Computed values

At the r²SCAN level, Ga₂O₃ (R3̄c, rhombohedral) (corundum-type structure, in tension along [2-1-10], other stresses relaxed) (remark: past the first instability in r2SCAN) shows a Ga-O bond length (most elongated bond of this type) under a tensile strain of 11.6% of 2.355 Å, a Ga-O bond length (most elongated bond of this type) under a tensile strain of 12.1% of 2.378 Å, a Ga-O bond length (most elongated bond of this type) under a tensile strain of 12.5% of 2.408 Å, a Ga-O bond length (most elongated bond of this type) under a tensile strain of 13.1% of 2.462 Å, a Ga-O bond length (most elongated bond of this type) under a tensile strain of 13.8% of 2.536 Å and a Ga-O bond length (most elongated bond of this type) under a tensile strain of 15% of 2.660 Å.